According to ωB97M-V//ωB97X-D3(BJ), the initial complex formed between BCl2NH2 and NH3 in the gas phase before protolytic cleavage to BCl(NH2)2 and HCl (calculated as a singlet) (remark: not checked against measurements) has an enthalpy at 298 K relative to the separated reactants of -35.6 kJ/mol.

According to r2SCAN-D4//ωB97X-D3(BJ), the pre-reaction complex for the gas-phase abstraction reaction Al(CH3)2Cl + CF3 → Al(CH2)(CH3)Cl + CHF3 (doublet state) (remark: not checked against measurements) has an enthalpy at 298 K relative to the separated reactants of -19.9 kJ/mol.

At the r2SCAN-D4//ωB97X-D3(BJ) level, the initial complex formed between SiBr(OH)3 and H2O in the gas phase before protolytic cleavage to Si(OH)4 and HBr (calculated as a singlet) (remark: not checked against measurements) shows an enthalpy at 298 K relative to the separated reactants of -29.9 kJ/mol.

At the PBE0-D3(BJ)//ωB97X-D3(BJ) level, the reactant complex of the gas-phase abstraction Ga(C2H5)3 + NH2 → Ga(C2H4)(C2H5)2 + NH3 (doublet) (remark: not checked against measurements) shows an enthalpy at 298 K relative to the separated reactants of -122.0 kJ/mol.

At the PBE0-D3(BJ)//ωB97X-D3(BJ) (ωB97X-V for some structures) level, the prereaction complex for gas-phase formation of RuH(SiCl3)(C6H6) from Ru(C6H6) and SiHCl3 by oxidative addition (OA) (multiplicity = 3) (remark: not checked against measurements) shows an enthalpy at 298 K relative to the separated reactants of -15.4 kJ/mol.

At the PBE0-D3(BJ)//ωB97X-D3(BJ) level, the reactant complex of the gas-phase abstraction MoHCp(CO)3 + Cl → MoCp(CO)3 + HCl (doublet) (remark: not checked against measurements) shows an enthalpy at 298 K relative to the separated reactants of -102.3 kJ/mol.

According to r2SCAN-D4//ωB97X-D3(BJ), the product complex of the gas-phase ligand exchange MoO2(acac)2 + SiH2I2 → MoO2(acac)I + SiH2IOC(CH3)(CHC(CH3)(O)) (singlet; acac: acetylacetonate) (remark: not checked against measurements) has an enthalpy at 298 K relative to the separated reactants of -36.0 kJ/mol.

At the PW6B95-D3(BJ)//ωB97X-D3(BJ) level, the encounter complex for gas-phase conversion of RhF6 and Ga(CH3)3 into Rh(CH3)F5 and Ga(CH3)2F by ligand exchange (quartet state) (remark: not checked against measurements) shows an enthalpy at 298 K relative to the separated reactants of -309.4 kJ/mol.

At the PW6B95-D3(BJ)//ωB97X-D3(BJ) level, the product complex of the gas-phase reaction Hf(MeCp)2(CH3)2 + SiH(NH2)3 → HfH(MeCp)(CH3)2 + Si(NH2)3(cyclo[C(CH3)CHCHCHCH]) (singlet; second reactant: a molecular model of a hydride on nitride; surface modeled: silicon nitride) (remark: not checked against measurements) shows an enthalpy at 298 K relative to the separated reactants of 99.4 kJ/mol.

According to r2SCAN-D4//ωB97X-D3(BJ), the prereaction complex for gas-phase formation of RuHCl2I(CO)2 from RuCl2(CO)2 and HI by oxidative addition (OA) (calculated as a singlet) (remark: not checked against measurements) has an enthalpy at 298 K relative to the separated reactants of -55.3 kJ/mol.

At the PBE0-D3(BJ)//ωB97X-D3(BJ) (ωB97X-V for some structures) level, the product adduct in the gas-phase ligand-exchange reaction of RuF5 with Al(C2H5)3 to give Ru(C2H5)F4 and Al(C2H5)2F (quartet state) (remark: not checked against measurements) shows an enthalpy at 298 K relative to the separated reactants of -498.3 kJ/mol.

At the PBE0-D3(BJ)//ωB97X-D3(BJ) level, the initial complex formed between MoOCl3 and HCOOH in the gas phase before protolytic cleavage to MoO(HCOO)Cl2 and HCl (doublet state) (remark: not checked against measurements) shows an enthalpy at 298 K relative to the separated reactants of -88.0 kJ/mol.